{"compound": "H-covered Si(001)-(2×1) with rebonded SB step edges, apart from the reacting sites", "system": "reaction SbH3(g) → SbH2* + H* (dissociative adsorption) at two neighbouring rebonded atoms at a step's foot (bare Si and bare Si), 4.73 nm² cell", "method": "r2SCAN+rVV10", "d_Sb-Si (new bond, final state) [Å]": 2.59, "d_H-Si (new bond, final state) [Å]": 1.49}